{"formula": "BaCaZr2O6", "sg": "No. 38", "xc": "HSE06@PBE", "calculated band gap [eV]": 5.24}
{"formula": "Tl2Y2S3O", "sg": "No. 6", "xc": "MACE-MPA-0 (machine-learned potential)", "volume [Å³/atom]": 25.1}
{"formula": "W4VN5", "sg": "No. 87", "case": "under 4.5 GPa pressure", "xc": "GGA-PBEsol", "lattice constant a [Å]": 6.817, "lattice constant c [Å]": 4.214, "density [g/cm³]": 14.52, "mean distance to the nearest neighbour [Å]": 2.092, "shortest distance from W to its first shell of neighbours [Å]": 2.128, "longest distance from W to its first shell of neighbours [Å]": 2.299}
{"formula": "SrBaHfZrO6", "sg": "P4/mmm", "xc": "HSE03", "calculated smallest direct gap [eV]": 4.939}
{"formula": "AlW3", "sg": "No. 166", "xc": "GGA-PBEsol", "volume [Å³/atom]": 15.4}
{"formula": "Ga3PAs2", "sg": "No. 44", "xc": "GGA-PBEsol", "volume [Å³/atom]": 21.8}
{"formula": "hexagonal BN", "case": "under 3 GPa pressure", "xc": "GLLB-SC", "remark": "doubtful", "hole mass (harmonic mean over directions) [m_e]": 1.173}
{"formula": "CaMn2Ta2O9", "sg": "No. 36", "xc": "r²SCAN", "net magnetic moment [μB/atom]": 0.57}